DFT results

Q: What does PBEsol give for the monoclinic TiTaSi4(110) surface in C2/m (10.2 Å thick layer)?
A: The work function is 3.71 eV.

Q: What does optB88-vdW give for rhombohedral YSc6N7 in R-3m (remark: doubtful: it includes the strain energy of another functional's geometry)?
A: The formation energy is -2.38 eV per atom.

Task: estimate the PBEsol result for a neutral Ni vacancy in ZrNi4Zn in F-43m (24-atom cell).
Answer: mean outward shift of the defect site's first shell of neighbours -0.059 Å and largest shift of a host atom 0.075 Å

Q: What does r2SCAN give for the rhombohedral Si5CGe4(11-20) surface in R3m (3.8 Å thick layer)?
A: The ionization energy is 5.20 eV.

Task: estimate the PBEsol result for the face-centered cubic Ir(001) surface (3.8 Å thick layer).
Answer: mean distance to the nearest neighbour 2.577 Å, distance between the film's outermost nuclei 1.725 Å and shortest distance between two atoms 2.577 Å

Experimentally, Al2O3 (phase not stated) has a mean surface energy of 0.905 J/m² (face).
Q: What does SevenNet-l3i5+D3(BJ) (machine-learned potential) give for the Rh2O3(II)-type Al2O3(100) surface (3.5 Å thick layer)?
A: The surface energy is 1.80 J/m².

Q: What does r2SCAN give for the tetragonal WGeSi(100) surface in I4mm (9.8 Å thick layer)?
A: The mean distance to the nearest neighbour is 2.591 Å, the distance between the film's outermost nuclei is 8.349 Å and the shortest distance between two atoms is 2.517 Å.

Task: estimate the PBEsol result for the N_C defect (next to 4 Hf and 2 Ti) in cubic Hf3TiC4 in Pm-3m (site fraction 1/16).
Answer: density of states within about 0.4 eV of the Fermi level 0.161 states/eV per atom

Task: estimate the PBEsol result for the bcc Au(110) surface (4.6 Å thick layer).
Answer: density of states within about 0.2 eV of the Fermi level 0.317 states/eV per atom

Q: What does LDA give for the orthorhombic MoGeSi(100) surface in Pmn21 (6.8 Å thick layer)?
A: The density of states within about 0.2 eV of the Fermi level is 0.390 states/eV per atom.

Q: What does PBE give for the rhombohedral In2GaAlSb4(11-20) surface in R3m (6.8 Å thick layer)?
A: The mean distance to the nearest neighbour is 2.753 Å, the distance between the film's outermost nuclei is 5.303 Å and the shortest distance between two atoms is 2.669 Å.

Task: estimate the LDA result for the Pb_In defect in rhombohedral Sc3InN4 in R-3m (site fraction 1/4).
Answer: computed widest gap near the Fermi level 0.352 eV and computed gap between filled and empty levels 0.000 eV

Task: estimate the PBE+D3 result for the Bi_Ge defect in monoclinic Mg2GeSiN4 in Pc (site fraction 1/4).
Answer: net spin moment of the cell 1 μB and largest spin moment on one atom 0.233 μB

Task: estimate the r2SCAN result for the orthorhombic Ti2IrNiSi2(100) surface in Pmn21 (5.6 Å thick layer).
Answer: work function 4.54 eV

Q: What does vdW-DF-cx give for trigonal Rb3AgCr2O8 in P-3m1 (remark: doubtful)?
A: The electron effective mass is 5.71 electron masses.

Q: What does PBEsol give for the neutral V_O defect (next to 1 Ge, 1 Hf and 1 Si) in orthorhombic HfGe2SiO8 in Cmmm (24-atom supercell)?
A: The mean outward shift of the defect site's first shell of neighbours is -0.089 Å and the largest shift of a host atom is 0.620 Å.

Q: What does PET-OMat-S (machine-learned potential) give for monoclinic Ir3Te5Se in Cm?
A: The bulk modulus is 85 GPa.

Q: What does vdW-DF give for a sheet of rhombohedral InGaS2 in R3m (4-layer stack)?
A: The computed band gap is 1.02 eV.

Task: estimate the PET-OMAD-S (machine-learned potential) result for the rhombohedral ScVNO(11-20) surface in R3m (6.0 Å thick layer).
Answer: surface energy 2.08 J/m²

Q: What does PBEsol give for the hcp Tc(10-10) surface in P63/mmc (7.1 Å thick layer)?
A: The surface energy is 2.95 J/m².

Task: estimate the PBEsol result for Cu substituting for Pt in PtPdSi2 in Pmc21 (1 in 8).
Answer: lattice constant a 3.521 Å, lattice constant b 5.988 Å, lattice constant c 5.547 Å, mean distance from the doped site to its 10 nearest neighbours 2.616 Å and change in volume per atom -0.596 %

Task: estimate the PBEsol result for trigonal TaNb2V3N6 in P31m.
Answer: density 7.202 g/cm³, mean distance to the nearest neighbour 1.892 Å, lattice constant a 5.312 Å, lattice constant c 5.695 Å, mean distance from Nb to its 4 nearest neighbours 2.084 Å and mean distance from Ta to its 4 nearest neighbours 2.055 Å

Task: estimate the PET-OMat-S (machine-learned potential) result for the neutral V_C defect in trigonal Nb2C in P-3m1 (27-site supercell, μ_C at the C-rich limit).
Answer: formation energy 2.50 eV

Q: What does PET-OMAD-S (machine-learned potential) give for the Sn_As defect in trigonal Ga3NPAs in P3m1 (site fraction 1/4)?
A: The substitution energy is 1.34 eV.